Calculated properties

* V_Ga near the interface of Si3N4 on polar Al0.25Ga0.75N surfaces, 5.8 Å into the Al0.25Ga0.75N from interface 1, the metal face, (0001), of Al0.25Ga0.75N against Si3N4, at a site bonded to 4 N: TASK (remark: one site in one model; the same calculation in HSE06 missed its lab check) 0/-1 trap level above the Al0.25Ga0.75N valence band edge 1.05 eV, -1/-2 trap level above the Al0.25Ga0.75N valence band edge 1.47 eV, -2/-3 trap level above the Al0.25Ga0.75N valence band edge 1.97 eV
* an Al vacancy near the interface of Al2O3 on Al0.25Ga0.75N(0001), 0.8 Å into the Al0.25Ga0.75N from interface 1, the Ga face, (0001), of Al0.25Ga0.75N against Al2O3, at a site bonded to 3 N + 1 O: HSE06 (remark: one site in one model; this method missed its lab check) -1/-2 trap level above the Al0.25Ga0.75N valence band edge 1.86 eV, (-1/-2) charge transition level below the CBM of Al0.25Ga0.75N 1.86 eV, defect level (-1/-2) above EV of a-Al2O3 2.08 eV, trap depth below the conduction band of amorphous Al2O3, -1/-2 transition 3.36 eV, -2/-3 trap level above the Al0.25Ga0.75N valence band edge 2.38 eV, (-2/-3) charge transition level below the CBM of Al0.25Ga0.75N 1.33 eV
* an N vacancy near the interface of SiO2 on the polar faces of Al0.25Ga0.75N, 3.9 Å into the Al0.25Ga0.75N from interface 1, the metal face, (0001), of Al0.25Ga0.75N against SiO2, at a site bonded to 2 Al + 2 Ga: r2SCAN (remark: one site in one model; a metastable level in HSE06; includes a wider rearrangement of the stack; the same calculation in HSE06 missed its lab check) +2/+1 trap level above the Al0.25Ga0.75N valence band edge 0.06 eV